Computed values

With PBEsol+DMFT, we obtain for Mg$_3$ZnV$_2$O$_8$ in R$\bar{3}$m, rhombohedral (+1.2% uniaxial strain along [0001]) a largest long-lived d-shell local moment in the paramagnetic state of 0.989 μB and a largest unscreened (instantaneous) d-shell local moment of 1.538 μB.